First-principles data

formula & space group & case & measured & theory & result \\
\hline
MgIn2Se4 & I422 & - & - & HSE12s & calculated minimum direct energy gap 0.742 eV \\
In4Al4NAs7 & R3m & at 1 GPa & - & HISS & calculated minimum direct energy gap 0.356 eV \\
BaCa2Br6 & P-31m, #162 & [0001] axis strained by +2.4%, remaining dimensions unchanged & - & DD-RSH-CAM & calculated minimum direct energy gap 7.652 eV \\
ordered BaTeSe0.5S0.5 & P1, #1 & ε_biax = +2.4% in the (001) plane & - & DSH+SOC & calculated minimum direct energy gap 1.861 eV \\
HP-clinoenstatite MgSiO3 & - & ε_biax = -1.5% in the (001) plane & unstrained MgSiO3 (enstatite, Pbca): band gap = 8.8 eV (300 K, normal-incidence specular reflectance) & SCAN0 & calculated minimum direct energy gap 8.023 eV \\
rhombohedral BaTiO3 & R3m & +1.5% uniaxial strain along [11-20], other dimensions held & unstrained BaTiO3 (P4mm): smallest direct gap = 3.05 eV (298 K, optical absorption) & DFT-HSE06 & calculated minimum direct energy gap 4.222 eV \\
ZnAl2SnSb4 & I-42m & - & - & DFT-HSE06 & calculated minimum direct energy gap 1.184 eV; hole effective mass (harmonic mean over directions) 0.142 m_0 \\
ordered MgSe0.6Te0.4 & R3m, #160 & - & - & DFT-r2SCAN & calculated minimum direct energy gap 2.308 eV \\